{"compound": "low-density a-InGaZnO4 model with ρ = 5.24 g·cm⁻³", "system": "Ga atom (with a share of the trapped electrons; neighbours O at 1.87, 1.91 and 1.96 Å; nearest metal Zn at 2.45 Å; 3.39 Å from the defect) at an O vacancy (charge 0; the missing O was bonded to 2 In and 1 Ga; nearest metals In at 2.4 Å, In at 2.5 Å, Ga at 3.1 Å, Ga at 3.4 Å and In at 3.5 Å)", "method": "DFT-r2SCAN", "remark": "such values missed their lab check; a learned potential made the glass", "C_Q(⁷¹Ga) [MHz]": -23.9, "asymmetry parameter η of the electric field gradient tensor": 0.73}